Calculated properties

AsSbSe2Te, sheet
functional: HSE03
remark: doubtful
electron affinity (EA): 4.6 eV

PtSe2, sheet
functional: r²SCAN+rVV10
electron affinity (EA): 4.4 eV

molybdenum ditelluride, two-dimensional structure, two monolayers stacked with a 180° twist, tellurium above tellurium
functional: HSE06@PBE
electron affinity (EA): 3.5 eV

PtO2, sheet, two layers, parallel, O over a deeper O
functional: rSCAN
electron affinity (EA): 5.6 eV

molybdenum diselenide, two-dimensional structure, two monolayers stacked with a 180° twist, selenium above selenium
functional: PBE+D3(BJ)
electron affinity (EA): 3.9 eV

BiSbSe2Te, sheet, two layers, parallel, Se over Se
functional: DFT-LDA
electron affinity (EA): 4.8 eV

MoSeTe, two-dimensional structure, bilayer, one layer rotated by 180°, Te directly above Mo
functional: r²SCAN
remark: doubtful
electron affinity (EA): 4.9 eV

BiSbTe3, two-dimensional structure
functional: DFT-LDA
electron affinity (EA): 4.6 eV

indium monosulfide, two-dimensional structure, two monolayers stacked with a 180° twist, sulfur above sulfur
functional: PBE+D3(BJ)
electron affinity (EA): 4.6 eV

GeBrI, sheet, two layers, turned 180°, I over Br
functional: GGA-PBE
remark: doubtful
electron affinity (EA): 4.5 eV

GeBiSbS4, sheet
functional: rev-vdW-DF2
remark: doubtful
electron affinity (EA): 6.2 eV

ZrNBr, sheet, two layers, turned 180°, Br over Br
functional: PBE+D3(BJ)
electron affinity (EA): 4.6 eV

tungsten diselenide, two-dimensional structure, bilayer, one layer rotated by 180°, Se directly above W
functional: HSE06@PBE
electron affinity (EA): 3.4 eV

lead bromide, two-dimensional structure, two stacked monolayers, same orientation, bromine above deeper-lying bromine
functional: rev-vdW-DF2
electron affinity (EA): 4.5 eV

Bi2Te2Se, two-dimensional structure, two monolayers stacked with a 180° twist, tellurium above tellurium
functional: rSCAN
electron affinity (EA): 4.5 eV

InGaS2, sheet, two layers, parallel, S over Ga
functional: DFT-LDA
remark: doubtful
electron affinity (EA): 4.6 eV

WSSe, sheet, two layers, turned 180°, S over W
functional: HSE06@PBE
remark: doubtful
electron affinity (EA): 3.0 eV

tin disulfide, two-dimensional structure, parallel-stacked bilayer, S on top of Sn
functional: DFT-LDA
electron affinity (EA): 5.7 eV

PbSb2Te4, two-dimensional structure, bilayer, one layer rotated by 180°, Te directly above Sb
functional: HSEsol
remark: doubtful: the run may have ended in a false, metastable or unconverged electronic or spin state
electron affinity (EA): 4.4 eV

LuTlPI, sheet, two layers, turned 180°, Tl over Lu
functional: vdW-DF-cx
remark: doubtful
electron affinity (EA): 4.1 eV

WS2, sheet, two layers, parallel, S over W
functional: DFT-LDA
remark: doubtful
electron affinity (EA): 4.2 eV

Al2SeS, two-dimensional structure, parallel-stacked bilayer, Se on top of S
functional: r²SCAN+D4
electron affinity (EA): 4.0 eV

SiSSe, two-dimensional structure, two monolayers stacked with a 180° twist, selenium above selenium
functional: HSE06@PBE
remark: doubtful
electron affinity (EA): 5.2 eV

BiSbS3, two-dimensional structure, parallel-stacked bilayer, S on top of Bi
functional: r²SCAN+D3(BJ)
remark: doubtful
electron affinity (EA): 5.3 eV

zirconium disulfide, two-dimensional structure, two monolayers in the same orientation, sulfur above sulfur
functional: PBE+D3(BJ)
electron affinity (EA): 5.4 eV

Zn2PBr, two-dimensional structure, parallel-stacked bilayer, Br on top of Zn
functional: RPBE
remark: doubtful
electron affinity (EA): 3.8 eV

ScInSTe2, two-dimensional structure, 180°-twisted bilayer with S directly above non-interfacial Te
functional: GGA-PBE
remark: doubtful
electron affinity (EA): 4.6 eV

BiSbSTe2, sheet, two layers, parallel, Te over Te
functional: optB88-vdW
remark: doubtful
electron affinity (EA): 4.4 eV

indium monoselenide, two-dimensional structure, bilayer, one layer rotated by 180°, Se directly above In
functional: PBE+D3(BJ)
electron affinity (EA): 4.6 eV

germanium selenide, two-dimensional structure
functional: HSE06@PBE
remark: doubtful
electron affinity (EA): 3.5 eV

Bi2S3, sheet, two layers, parallel, S over Bi
functional: revPBE+D3(BJ)
electron affinity (EA): 5.1 eV

PbI2, sheet, two layers, parallel, I over Pb
functional: PBE+D3(BJ)
electron affinity (EA): 3.8 eV